First-principles data

| Crystal | Space group | Case | Functional | ΔE_sub [eV] |
|---|---|---|---|---|
| RhO2 | P42/mnm | Al substituting for Rh, 1 in 8 | PET-MAD-S 1.6 (machine-learned potential) | -4.99 |
| MgCu2-type ZrV2 | - | Ti on the Zr site, 1 in 8 | SevenNet-l3i5 (machine-learned potential) | 0.04 |
| Mo3GeSi5 | Fmm2 | Sb substituting for Si (next to 3 Ge, 5 Mo and 2 Si), 1 in 15 | r2SCAN | 2.29 |
| omega-WB2 | - | C on the B site (site 3 of 3), 1 in 32 | PBEsol | 2.94 |